First-principles data

* FeAlN2 [P-4m2]: r²SCAN, quasi-harmonic to first order r²SCAN orientation-averaged coefficient of linear thermal expansion at room temperature 3.0 ×10⁻⁶ K⁻¹, r²SCAN mean coefficient of linear thermal expansion (CLTE) between 300 and 1000 K 4.7 ×10⁻⁶ K⁻¹, r2SCAN-calculated mean Grüneisen constant at room temperature 0.66, (∂P/∂T)_V at room temperature (r2SCAN) 1.70 MPa/K
* Fe2WO6 (211) surface [P42/mnm]: r²SCAN+U surface energy per unit area 0.9 J/m2